DFT results

Task: estimate the DD-PBE0 on HSE06 geometries result for a defect pair of tungsten incorporated on the hafnium sublattice and an oxygen-site vacancy (W$_{Hf}$–V$_{O}$) in monoclinic HfO$_{2}$ (charge +1, spin 1/2, on the O site with 4 Hf at a mean 2.20 Å, about C1 symmetry, nucleus: Hf with 6 O at 2.03 to 2.25 Å, 3.38 Å from the atom with the most spin) (remark: hardly checked against measurements for such a metal; the isotropic part lacks core polarization).
Answer: isotropic hyperfine coupling constant of ¹⁷⁷Hf -8.32 MHz and axial part (A∥ − A$_{iso}$)/2 of the ¹⁷⁷Hf hyperfine tensor -1.23 MHz